Computed values

Compound, Space group, System, Method, Remark, Surface energy [J/m²], experiment
(101)-oriented tetragonal cadmium monoxide surface, #140, t_film = 8.0 Å, rev-vdW-DF2, doubtful: it includes the strain energy of another functional's geometry, 0.76, "CdO (Fm-3m): mean surface energy = 0.5 J/m² (rough surface enthalpy from heat of dissolution of powder, heat of solution calorimetry)"
(001)-oriented monoclinic calcium metagermanate surface, #15, t_film = 5.4 Å, LDA, doubtful: it includes the strain energy of another functional's geometry, 0.92, -